Computed values

Calculations on a pair made of gallium-site manganese and a hydrogen interstitial in wurtzite GaN in P6₃mc (charge +1, spin 2, about Cs symmetry, nucleus: Ga with 4 N at 1.94 to 1.97 Å, 3.34 Å from the atom with the most spin, mean of 2 alike) with r2SCAN on HSE06 geometries (remark: the isotropic part lacks core polarization; in a test radical the isotropic part was over 25% off the all-electron value) yield an isotropic ⁶⁹Ga hyperfine coupling a of 25.8 MHz and an axial ⁶⁹Ga hyperfine coupling b (A∥ = a + 2b) of 1.29 MHz. With HSE06, we obtain for a pair made of oxygen-site carbon and a lithium interstitial in monoclinic Ga₂O₃ (charge 0, spin 1/2, on the O site with 4 Ga at a mean 2.01 Å, about C1 symmetry, nucleus: Ga with 3 O at 1.82 to 1.94 Å, 1 C at 1.92 Å and 1 Li at 2.33 Å, 1.92 Å from the atom with the most spin) (remark: this charge is never the stable one; the isotropic part lacks core polarization) an isotropic ⁶⁹Ga hyperfine coupling a of -140 MHz and an axial ⁶⁹Ga hyperfine coupling b (A∥ = a + 2b) of 4.20 MHz. Calculations on gallium-site platinum in zincblende GaP (charge -2, spin 1/2, about Cs symmetry, nucleus: Ga with 4 P at 2.32 to 2.38 Å, 3.72 Å from the atom with the most spin, mean of 3 alike) with r2SCAN on HSE06 geometries (remark: the isotropic part lacks core polarization; in a test radical the isotropic part was over 25% off the all-electron value) yield an isotropic ⁶⁹Ga hyperfine coupling a of 119 MHz and an axial ⁶⁹Ga hyperfine coupling b (A∥ = a + 2b) of 5.64 MHz.